With DFT (r2SCAN), we obtain for InGa5P2As4 in Pm (+2.4% biaxial strain in the (001) plane) an energy difference ΔE with respect to the unstrained lattice of 13.08 meV per atom and a mean in-plane normal stress in the tension-positive convention of 3.672 GPa.

Calculations on orthorhombic Ni2CoRu in #44 (-1.5% uniaxial strain parallel to [001]) with DFT (r2SCAN) yield a calculated energy band gap of 0.00 eV.

Calculations on an ultrathin sheet of VCl3 with DFT (r2SCAN) yield an electron affinity of 6.09 eV.

With RPA@r2SCAN, we obtain for trigonal TiSc2P3 in #164 a formation enthalpy of -1.46 eV per atom.

Calculations on CrGa in Fd-3m with HISS yield a calculated energy band gap of 0.00 eV.

With hybrid DFT (HSE06), we obtain for monoclinic Sn2AgNi3Sb in #8 (+1.5% biaxial strain parallel to (100)) an electronic DOS in a window of about ±0.2 eV centered on the Fermi energy of 0.300 states/eV per atom, an energy difference ΔE with respect to the unstrained lattice of 3.898 meV per atom and a mean in-plane normal stress in the tension-positive convention of 2.388 GPa.

With hybrid DFT (HSE06), we obtain for rhombohedral ordered Sn0.5Ge1.5Pb5 in #160 an electronic DOS in a window of about ±0.4 eV centered on the Fermi energy of 0.213 states/eV per atom.

With mTASK, we obtain for SrSnO3 in Imma (remark: doubtful) a hole effective mass m_h* harmonically averaged over directions of 1.614 m₀.